Simulation summary

Formula  System  Method  Remark  ¹⁷O C_Q [MHz]
a-In–Ga–Zn–O with cation ratio In:Ga:Zn = 3:1:2  O atom (bonded to 3 In; to 4 In without the defect; 2.84 Å from the defect) at an O vacancy (charge +2; the missing O was bonded to 3 In and 1 Zn; nearest metals In at 2.4 Å, In at 2.5 Å, In at 2.6 Å, Zn at 2.8 Å and In at 3.5 Å)  HSE06 on r2SCAN geometries  such values missed their lab check; a learned potential made the glass  3.15